Calculated properties

[PBEsol on HSE06 geometries] α-quartz SiO2 (P3221), P atom occupying an O lattice site, charge 0, spin 1/2, about C1 symmetry, nucleus: O with 2 Si at 1.61 Å, 3.13 Å from the atom with the most spin: ¹⁷O A_iso = -2.98 MHz, anisotropic ¹⁷O hyperfine coupling constant b (A∥ = a + 2b) = -4.13 MHz, ¹⁷O CQ = -4.84 MHz, N↑ − N↓ in the atom's Voronoi cell = 0.027 electrons
[DD-PBE0 on HSE06 geometries] monoclinic HfO2, Au atom occupying a Hf lattice site, charge 0, spin 1/2, about C1 symmetry, nucleus: O with 1 Au at 1.98 Å and 2 Hf at 2.09 to 2.13 Å, 2.77 Å from the atom with the most spin (remark: this charge is never the stable one): ¹⁷O A_iso = -5.47 MHz, anisotropic ¹⁷O hyperfine coupling constant b (A∥ = a + 2b) = -3.41 MHz, ¹⁷O CQ = -7.34 MHz, N↑ − N↓ in the atom's Voronoi cell = 0.018 electrons